Calculated properties

DFT (r2SCAN) predicts that C3GaNSi3 (#25) has a density ρ of 4.03 g/cm³, an energy relative to competing phases of 64 meV per atom and an energy of cohesion of 5.94 eV per atom.

DFT (r2SCAN) predicts that CaKO8P2Y (#172) has a density ρ of 3.40 g/cm³, an energy relative to competing phases of -3 meV per atom and an energy of cohesion of 5.90 eV per atom.

DFT (r2SCAN) gives Ni7Cu4Sn3Sb5 (Amm2) a density ρ of 8.82 g/cm³, an energy relative to competing phases of 96 meV per atom, an energy of cohesion of 3.81 eV per atom and a N(E_F) of 0.45 per eV per atom.

DFT (r2SCAN) gives ThRuTe (F-43m) a rigidity modulus of 42 GPa and a Young's modulus E of 113 GPa.